According to PBE, the orthorhombic KO₃Cl(100) surface (space group Pnma, #62) (6.9 Å thick layer) has a mean distance to the nearest neighbour of 1.787 Å, a distance between the film's outermost nuclei of 5.191 Å and a shortest distance between two atoms of 1.505 Å. According to PBEsol, the orthorhombic CdCuGe(010) surface (space group Ima2, #46) (9.5 Å thick layer) has a mean distance to the nearest neighbour of 2.529 Å, a distance between the film's outermost nuclei of 8.222 Å and a shortest distance between two atoms of 2.410 Å.